Ba8As5F in I-4 | r2SCAN with spin–orbit coupling | magnitude of the valence-band spin splitting: 0.00 meV | magnitude of the conduction-band spin splitting: 0.00 meV
LaAgAuGe2 in I-4m2, No. 119 | r²SCAN | average Bader charge of La: 1.59 e | average Bader charge of Ag: -0.19 e | average Bader charge of Au: -0.76 e | average Bader charge of Ge: -0.32 e
SrAl4O7 in C2/c | HSE | calculated Eg (direct): 5.55 eV | calculated electronic band gap Eg with SOC included: 5.55 eV; vs experiment: SrAl4O7 (C2/c): optical gap 5.11 eV (powder, doped with 15% Dy3+, combustion synthesis, UV absorption)
platinum monogermanide (PtGe) in P6_3/mmc, No. 194 | r²SCAN | first-neighbor distance r(Pt–Ge): 2.59 Å
Y3NiSi3 in C2/m | r²SCAN | cell volume per atom: 19.7 Å³ per atom
Cu2NiGeO4 in P2/m, No. 10 | r2SCAN+U | second-order elastic constant C46: 0.7 GPa
Ba2CoRhGa6 in R-3m, No. 166 | r²SCAN | average Bader volume of Ba: 26.6 Å³ | average Bader volume of Co: 15.6 Å³ | average Bader volume of Rh: 23.2 Å³ | average Bader volume of Ga: 19.9 Å³
Ni(VO)2(PO4)2 in P2_1/c, No. 14 | r2SCAN+U | second-order elastic constant C11: 221 GPa | second-order elastic constant C12: 78.8 GPa | second-order elastic constant C13: 86.3 GPa | second-order elastic constant C22: 160 GPa | second-order elastic constant C23: 52.8 GPa | second-order elastic constant C33: 155 GPa
SrPd2SbAs in I4/mmm, No. 139 | r²SCAN | PDOS(EF) of strontium 4d orbitals per eV per atom of Sr: 0.26 | PDOS(EF) of palladium 4d orbitals per eV per atom of Pd: 0.28 | PDOS(EF) of antimony 5s orbitals per eV per atom of Sb: 0.018 | PDOS(EF) of antimony 5p orbitals per eV per atom of Sb: 0.45 | PDOS(EF) of arsenic 4s orbitals per eV per atom of As: 0.066 | PDOS(EF) of arsenic 4p orbitals per eV per atom of As: 0.51
SrCa3Ga4 in P4/mmm | r²SCAN | second-order elastic constant C11: 86.7 GPa | second-order elastic constant C12: 2.1 GPa | second-order elastic constant C13: 29.3 GPa | second-order elastic constant C33: 61.6 GPa | second-order elastic constant C44: 36.3 GPa | second-order elastic constant C66: 13.7 GPa
U3Pt4 in R-3 | r²SCAN | net magnetization: 1.12 μB per atom
Zr5Co2Pt in I4/mcm, No. 140 | r²SCAN | bare Drude plasma energy: 2.54 eV | smallest eigenvalue of the unscreened plasma frequency tensor: 2.00 eV | lowest-energy plasmon: 16.39 eV | −ε1/ε2 at 633 nm: 0.21 | solar energy absorption of an opaque layer: 37 % | visible light transmission (VLT) through a 10 nm film: 21 %
YNi2Ge in Pnma, No. 62 | r²SCAN | interband imaginary permittivity ε″ at 3 eV: 11 | interband imaginary permittivity ε″ at 5 eV: 8.4
NaGeAsSe3 in P2_1/m, No. 11 | r2SCAN+rVV10 | in-plane effective electron mass m*e,∥: 0.22 m₀ | electron effective mass mn* (density of states): 0.47 m₀ | Nc at 300 K: 8e+18 cm⁻³ | ΔE to next CB: 0.41 eV | hole effective mass: 0.57 m₀ | in-plane effective mass of holes: 0.66 m₀
C8H6N6NiZn in C2/c | HSE | calculated Eg (direct): 5.23 eV | calculated electronic band gap Eg with SOC included: 5.19 eV
LaY2Ag in P4/mmm, No. 123 | r²SCAN | incompressibility: 44 GPa
La3NTeSe in P2_1/m, No. 11 | r2SCAN+rVV10 | interband imaginary permittivity ε″ at 0.5 eV: 39 | interband imaginary permittivity ε″ at 0.75 eV: 25 | interband imaginary permittivity ε″ at 1 eV: 11 | interband imaginary permittivity ε″ at 1.25 eV: 7.5 | interband imaginary permittivity ε″ at 1.5 eV: 5.1 | interband imaginary permittivity ε″ at 2 eV: 2.6
Y2MnCrO6 in P2_1/c, No. 14 | r2SCAN+U (remark: elastically unstable) | second-order elastic constant C44: 119 GPa | second-order elastic constant C55: 92.5 GPa | second-order elastic constant C66: -31.2 GPa | second-order elastic constant C15: -12.3 GPa | second-order elastic constant C25: 5.5 GPa | second-order elastic constant C35: -4.4 GPa
Ni3Sb5Te in P2/m | r²SCAN | PDOS(EF) of nickel 3d orbitals per eV per atom of Ni: 0.45 | PDOS(EF) of antimony 5s orbitals per eV per atom of Sb: 0.063 | PDOS(EF) of antimony 5p orbitals per eV per atom of Sb: 0.30 | PDOS(EF) of tellurium 5s orbitals per eV per atom of Te: 0.041 | PDOS(EF) of tellurium 5p orbitals per eV per atom of Te: 0.29
Ba2PtBi6 in P-3m1, No. 164 | r2SCAN+rVV10 | bare Drude plasma energy: 3.57 eV | smallest eigenvalue of the unscreened plasma frequency tensor: 2.97 eV | lowest-energy plasmon: 10.26 eV | −ε1/ε2 at 633 nm: 0.42 | solar energy absorption of an opaque layer: 36 % | visible light transmission (VLT) through a 10 nm film: 26 %
La2MgPd3Sb4 in P-4m2, No. 115 | r²SCAN | 450 nm reflectance: 49 % | 550 nm reflectance: 47 % | 633 nm reflectance: 47 % | 650 nm reflectance: 47 %
Rh6Pt in C2/m | r²SCAN | incompressibility: 282 GPa
Mg2ZnNpO6 in R3, No. 146 | r2SCAN shifted to the HSE06 gap | long-wavelength index of refraction: 2.05 | optical permittivity ε_opt: 4.18 | n(589 nm): 2.10 | long-wavelength Δn: 0.005 | birefringence at 589 nm: 0.004 | Abbe number: 26
La2Co2SnSi in P4mm, No. 99 | r²SCAN | ρλ along the worst axis: 72.1 ×10⁻¹⁶ Ω m² | spin polarization of the current: 21 %
Ta4NbS8 in P63/mmc | r²SCAN | Nb spin moment magnitude (with SOC): 1.02 Bohr magnetons | net spin magnetic moment including spin–orbit interaction: 1.57 μB per formula unit
ScHf2Ni4Ge2Si2 in Immm, No. 71 | r²SCAN | interband imaginary permittivity ε″ at 0.5 eV: 28 | interband imaginary permittivity ε″ at 0.75 eV: 25 | interband imaginary permittivity ε″ at 1 eV: 21 | interband imaginary permittivity ε″ at 1.25 eV: 20 | interband imaginary permittivity ε″ at 1.5 eV: 21 | interband imaginary permittivity ε″ at 2 eV: 19
In2HfF11 in Ibam | r²SCAN | m*h,∥c: 9.6 m₀ | hole effective mass along [100]: 10 m₀ | hole effective mass along the b axis: 19 m₀
BiCo2GaS6 in P2_1/m, No. 11 | r²SCAN | average Bader volume of Bi: 21.4 Å³ | average Bader volume of Co: 9.5 Å³ | average Bader volume of Ga: 12.2 Å³ | average Bader volume of S: 22.2 Å³
HfZrCu in Cmcm, No. 63 | r²SCAN | average Bader charge of Hf: 0.34 e | average Bader charge of Zr: 0.90 e | average Bader charge of Cu: -1.24 e
Li3YSc2Te6 in C2/m, No. 12 | r2SCAN+rVV10 | average Bader volume of Li: 4.2 Å³ | average Bader volume of Y: 16.0 Å³ | average Bader volume of Sc: 11.9 Å³ | average Bader volume of Te: 44.6 Å³
YMg2Cu2 in I4/mmm, No. 139 | r²SCAN | modulus of rigidity (G): 24.4 GPa | E: 65.2 GPa | Poisson's ratio: 0.34 | density: 4.52 g/cc | bulk modulus (K): 66.6 GPa | Ranganathan–Ostoja-Starzewski anisotropy index: 2.0
C10H17NO6 in P2_1, No. 4 | r2SCAN+rVV10 shifted to the HSE06 gap | optical absorption edge at 1 μm⁻¹ (direct transitions only): 6.34 eV | calculated absorption edge offset above Eg: 0.05 eV | optical absorption edge at 10 μm⁻¹ (direct transitions only): 6.35 eV | absorption coefficient at 589 nm from direct transitions: 0.00 per μm | ideal PCE at 0.5 μm absorber thickness (direct transitions only): 0.0 %